orthorhombic TlInCdGeS4 (I222) / r²SCAN / directionally averaged hole effective mass (harmonic mean) 0.676 m₀
tetragonal MgB2GeN4 (I-42m) / SG4 / directionally averaged hole effective mass (harmonic mean) 0.674 m₀ / isotropic shear modulus μ (Hill approximation) 143.9 GPa / Hill-averaged Young's modulus 362.2 GPa / C11 357.7 GPa / C12 191.7 GPa
monoclinic Sr2AlNbO6 (C2/m) / GGA-PBEsol (remark: doubtful) / directionally averaged hole effective mass (harmonic mean) 1.258 m₀
orthorhombic InAl5P6 (C222), -2.25% (001) biaxial strain / r2SCAN+D3(BJ) / directionally averaged hole effective mass (harmonic mean) 0.376 m₀ / E_strained − E_unstrained 9.174 meV atom⁻¹ / mean in-plane normal stress in the tension-positive convention -3.176 GPa
monoclinic Cd4PbS3Te2 (Cm) / GGA-PBEsol / directionally averaged hole effective mass (harmonic mean) 1.296 m₀
cubic NaLaRuH6 (F-43m) / GGA-PBEsol / directionally averaged hole effective mass (harmonic mean) 2.798 m₀ / isotropic shear modulus μ (Hill approximation) 36.05 GPa / Hill-averaged Young's modulus 90.80 GPa / C11 114.3 GPa / C12 37.13 GPa
tetragonal Mg3Cd2ZnSe6 (P-4m2) / DFT-LDA / directionally averaged hole effective mass (harmonic mean) 0.349 m₀
trigonal BaMg2P2O8 (P-3), biaxially strained by -3% in the (0001) plane, cell otherwise fixed / HSE (remark: doubtful) / directionally averaged hole effective mass (harmonic mean) 5.004 m₀
C4S6 (P21/c), -3% biaxial strain in the (010) plane, other dimensions held / TASK / directionally averaged hole effective mass (harmonic mean) 2.196 m₀
monoclinic C6H14N4O6 (P21/c), biaxially strained by +4.5% in the (100) plane, cell otherwise fixed / DFT-LDA (remark: doubtful) / directionally averaged hole effective mass (harmonic mean) 8.026 m₀
monoclinic RbKS5 (Cm), in the RbKSe5 lattice / vdW-DF-C09 / directionally averaged hole effective mass (harmonic mean) 0.916 m₀
trigonal KAg3CdC6N6 (P312) / r²SCAN (remark: doubtful: it relaxed to a cell whose proportions differ from the given one's by over 8%) / directionally averaged hole effective mass (harmonic mean) 0.892 m₀
Sr4CdS5 (I4/mmm) / r²SCAN / directionally averaged hole effective mass (harmonic mean) 0.706 m₀ / isotropic shear modulus μ (Hill approximation) 33.83 GPa / Hill-averaged Young's modulus 84.13 GPa / C11 96.26 GPa / C12 41.37 GPa
triclinic C8H9NSe (P-1), -0.75% (001) biaxial strain / rVV10 (remark: doubtful) / directionally averaged hole effective mass (harmonic mean) 3.089 m₀
GeTi4C4Sn (I-4) / r²SCAN (remark: doubtful) / directionally averaged hole effective mass (harmonic mean) 0.755 m₀
Ga2ClBr5 (Pm) / PBEsol+D3(BJ) (remark: doubtful) / directionally averaged hole effective mass (harmonic mean) 2.741 m₀
tetragonal ordered Mo0.5W0.5O3 (P4mm), uniaxially strained by -0.8% along [110] / GGA-PBEsol (remark: doubtful: two programs disagree under PBEsol) / directionally averaged hole effective mass (harmonic mean) 2.097 m₀
K2TaNbO6 (Cm), +1% uniaxial strain along [001] / optB88-vdW / directionally averaged hole effective mass (harmonic mean) 1.649 m₀
BaCaNH (P63mc), +2.4% uniaxial strain along [0001], other dimensions held / vdW-DF-cx (remark: doubtful) / directionally averaged hole effective mass (harmonic mean) 1.767 m₀
monoclinic SO2 (Cc) / r2SCAN+D3(BJ) / directionally averaged hole effective mass (harmonic mean) 4.549 m₀
monoclinic ZnN6 (C2), at a pressure of 6 GPa / DFT-LDA (remark: doubtful) / directionally averaged hole effective mass (harmonic mean) 1.463 m₀
hexagonal LiBeP (P63/mmc) / r²SCAN / directionally averaged hole effective mass (harmonic mean) 0.453 m₀
cubic Cs2ScAgF6 (Fm-3m) / r²SCAN (remark: doubtful) / directionally averaged hole effective mass (harmonic mean) 2.759 m₀
rhombohedral In5GaAlP7 (R3m), biaxially strained by +2.4% in the (0001) plane, cell otherwise fixed / GGA-PBEsol / directionally averaged hole effective mass (harmonic mean) 0.158 m₀ / E_strained − E_unstrained 13.66 meV atom⁻¹ / mean in-plane normal stress in the tension-positive convention 3.666 GPa
Lu3NbO7 (Pnma) / DFT-LDA / directionally averaged hole effective mass (harmonic mean) 1.706 m₀
tetragonal MgBeSi2As4 (I-4), -1% (001) biaxial strain / GGA-PBEsol / directionally averaged hole effective mass (harmonic mean) 0.244 m₀ / E_strained − E_unstrained 1.430 meV atom⁻¹ / mean in-plane normal stress in the tension-positive convention -1.069 GPa
monoclinic Sr5N2Se2 (C2/m), at a pressure of 8 GPa / DFT-LDA / directionally averaged hole effective mass (harmonic mean) 0.866 m₀
monoclinic SbCl5 (P21/c), at a pressure of 2 GPa / vdW-DF3-opt2 / directionally averaged hole effective mass (harmonic mean) 2.035 m₀
hexagonal AuRhO2 (P63/mmc) / GGA-PBEsol (remark: doubtful: the gap is so narrow that the bands may be inverted) / directionally averaged hole effective mass (harmonic mean) 3.427 m₀
orthorhombic BaCu2TiS4 (I222) / GGA-PBEsol / directionally averaged hole effective mass (harmonic mean) 0.412 m₀
wurtzite CdTe (P63mc), under +1.2% shear between [11-20] and [1-100] / DFT-LDA / directionally averaged hole effective mass (harmonic mean) 0.163 m₀ / E_strained − E_unstrained 0.197 meV atom⁻¹ / shear stress σs 0.156 GPa; vs measured: unstrained CdTe (zincblende, F-43m): hole mass = 0.66 m_e (77 K)
trigonal In3Al3Sb4As2 (P3m1) / MVS / directionally averaged hole effective mass (harmonic mean) 0.268 m₀